First-principles data

copper (100) [Fm-3m] contact on neodymium oxychloride (001) [P4/nmm] by r2SCAN+rVV10 with HSE06 band edges (remark: this method failed a lab check: a barrier's change between two metals on one substrate; 4f levels left out) => n-type Schottky barrier 2.03 eV, p-type Schottky barrier 3.91 eV
monolayer arsenene contacted by gold (111) by r2SCAN+rVV10 with HSE06 band edges (remark: this method failed a lab check: a barrier's change between two contacts, against spectra) => n-type Schottky barrier 0.744 eV, p-type Schottky barrier 1.36 eV
iron (110) [Im-3m] contact on lithium oxide (111) [Fm-3m] by r2SCAN+rVV10 with HSE06 band edges (remark: this method failed a lab check: a barrier's change between two metals on one substrate) => n-type Schottky barrier 4.61 eV, p-type Schottky barrier 2.06 eV
Fd-3m LiZn(100) on P42/mnm ZnF2(100) by r2SCAN+rVV10 with HSE06 band edges (remark: this method failed a lab check: a barrier's change between two metals on one substrate) => n-type Schottky barrier 0.309 eV, p-type Schottky barrier 5.84 eV
Ca on BeTe(110) by r2SCAN with HSE06 band edges (remark: this method failed a lab check: a barrier's change between two contacts on one III–V crystal; this method failed a lab check: a barrier's change between two nitrides or other such compounds on Si or Ge) => n-type Schottky barrier 0.451 eV, p-type Schottky barrier 1.96 eV
P6/mmm YCu5(0001) on Fm-3m Li2O(111) by r2SCAN+rVV10 with HSE06 band edges (remark: this method failed a lab check: a barrier's change between two metals on one substrate) => n-type Schottky barrier 3.34 eV, p-type Schottky barrier 3.33 eV
orthorhombic perovskite-type lanthanum indate (001) covered by rhodium (001) by r2SCAN+rVV10 with HSE06 band edges => n-type Schottky barrier 1.68 eV
Co2FeAl (100) [Fm-3m] contact on lithium fluoride (100) [Fm-3m] by r2SCAN+rVV10 with HSE06 band edges (remark: this method failed a lab check: a barrier's change between two metals on one substrate) => n-type Schottky barrier 4.89 eV, p-type Schottky barrier 6.95 eV
aluminum (110) [Fm-3m] contact on zinc gallate (110) [Fd-3m], coincidence cell 3 by r2SCAN+rVV10 with HSE06 band edges (remark: this method failed a lab check: a barrier's change between two metals on one substrate) => n-type Schottky barrier -0.0945 eV, p-type Schottky barrier 4.51 eV
monolayer platinum diselenide contacted by palladium (100) by r2SCAN+rVV10 with HSE06 band edges (remark: this method failed a lab check: a barrier's change between two contacts, against spectra) => n-type Schottky barrier 1.11 eV, p-type Schottky barrier 0.630 eV
Y3Si5 on InGaAs2(001) by r2SCAN with HSE06 band edges (remark: this method failed a lab check: a barrier's change between two contacts on one III–V crystal; this method failed a lab check: a barrier's change between two nitrides or other such compounds on Si or Ge) => n-type Schottky barrier -0.361 eV, p-type Schottky barrier 0.880 eV
Ti6O (0001) [P-31c] contact on gallium antimonide (111)B [F-43m], coincidence cell 2 by r2SCAN+rVV10 with HSE06 band edges (remark: this method failed a lab check: a barrier's change between two metals on one substrate) => n-type Schottky barrier 0.698 eV, p-type Schottky barrier -0.0835 eV
Fm-3m Ir(100) on Fm-3m MgS(100) by r2SCAN+rVV10 with HSE06 band edges (remark: this method failed a lab check: a barrier's change between two metals on one substrate) => n-type Schottky barrier 1.21 eV, p-type Schottky barrier 2.62 eV
tantalum disulfide (0001) [P6_3/mmc] contact on cadmium chloride (0001) [R-3m] by r2SCAN+rVV10 with HSE06 band edges (remark: this method failed a lab check: a barrier's change between two metals on one substrate) => n-type Schottky barrier 2.12 eV, p-type Schottky barrier 2.74 eV
molybdenum (111) [Im-3m] contact on boron nitride (0001) [P6_3/mmc] by r2SCAN+rVV10 with HSE06 band edges (remark: this method failed a lab check: a barrier's change between two metals on one substrate) => n-type Schottky barrier 1.36 eV, p-type Schottky barrier 4.15 eV
dititanium nitride (110) [P4_2/mnm] contact on aluminum nitride (11-20) [P6_3mc] by r2SCAN+rVV10 with HSE06 band edges (remark: this method failed a lab check: a barrier's change between two metals on one substrate) => n-type Schottky barrier 2.26 eV, p-type Schottky barrier 3.39 eV
platinum (110) [Fm-3m] contact on hafnium silicate (101) [I4_1/amd], coincidence cell 2 by r2SCAN+rVV10 with HSE06 band edges (remark: this method failed a lab check: a barrier's change between two metals on one substrate) => n-type Schottky barrier 4.45 eV, p-type Schottky barrier 2.84 eV
InGaAs2 (001)–tantalum interface by r2SCAN with HSE06 band edges (remark: this method failed a lab check: a barrier's change between two contacts on one III–V crystal; this method failed a lab check: a barrier's change between two nitrides or other such compounds on Si or Ge) => n-type Schottky barrier -0.0276 eV, p-type Schottky barrier 0.547 eV
zirconia (210) (polar orthorhombic hafnia type) covered by iridium (001) by r2SCAN+rVV10 with HSE06 band edges => n-type Schottky barrier 2.73 eV